DFT results

Nb3SnSe2S6, isolated sheet, in-plane strain: +1.5%, biaxial; GFN1-xTB (tight binding); DOS within ~0.2 eV of E_F: 0.813 states/eV per atom; strain energy per atom: 2.591 meV/atom; mean in-plane 2D stress (positive = tensile): 0.848 N/m